When Au2Se3 (Fdd2) is calculated with r2SCAN+rVV10, the magnetization M is 0.00 μ_B/atom. When Ca3SbN (Pm-3m) is calculated with strained cells' stresses (r2SCAN+rVV10), the longitudinal modulus M passed to AMSET is 139 GPa.